compound & symmetry & system & functional & remark & result & experiment \\
\hline
CdZn$_{2}$O$_{3}$ & P3m1, No. 156 & - & LDA & - & elastic constant C44 20.67 GPa & - \\
ScIn$_{2}$GaO$_{6}$ & R3, No. 146 & ε$_{biax}$ = +1.5% in the (0001) plane & PBEsol & - & volume 11.9 Å³ per atom & - \\
BaAlSi & P$\bar{6}$m2, No. 187 & - & r2SCAN & - & density of states within about 0.2 eV of the Fermi level 0.466 states/eV per atom; mean Fermi velocity 4.892 10⁵ m/s & - \\
Y$_{2}$C$_{2}$IBr & - & two-dimensional structure, uniaxial strain ε$_{xx}$ = +1%, x ∥ shortest lattice vector & CHGNet 0.3.0 (machine-learned potential) & - & energy relative to the unstrained cell 0.158 meV/atom; uniaxial stress, positive in tension 0.210 N/m & - \\
PbCdTe$_{2}$ & I4/mcm, No. 140 & under 4.5 GPa & r2SCAN & - & lattice constant a 7.841 Å; lattice constant c 7.275 Å; density 8.535 g/cm³; mean distance to the nearest neighbour 2.971 Å; shortest distance from Pb to its first shell of neighbours 3.368 Å; longest distance from Pb to its first shell of neighbours 3.921 Å & - \\
BaSrPb2O6 & Imm2 & - & PBEsol & - & formation energy -1.82 eV per atom & - \\
Li$_{3}$Ni$_{3}$AgO$_{8}$ & R$\bar{3}$m, No. 166 & ε$_{biax}$ = +1% in the (0001) plane & PBEsol & - & strain normal to the (0001) plane -0.768 % & - \\
ScInN2 & R-3m & - & GW (G0W0@PBE) & - & calculated smallest direct gap 3.323 eV & - \\
W$_{3}$MoO$_{12}$ & P4, No. 75 & ε$_{biax}$ = -3% in the (001) plane & PET-OMAD-S (machine-learned potential) & without LO-TO splitting & highest zone-center phonon 1057 cm⁻¹ & - \\
FeSb$_{2}$ & Pnnm, No. 58 & - & TPSS & doubtful & density of states within about 0.2 eV of the Fermi level 0.323 states/eV per atom & - \\
WMoS4 & P-6m2 & +3% biaxial strain in the (0001) plane & PBE+D3(BJ) & - & lowest optical phonon at the zone centre (negative if imaginary) 29.91 cm⁻¹ & - \\
zinc-blende GaAs & F$\bar{4}$3m, No. 216 & - & PET-MAD-S 1.6 (machine-learned potential) & - & formation energy -0.44 eV per atom & formation enthalpy -17 kcal/mol (298 K) \\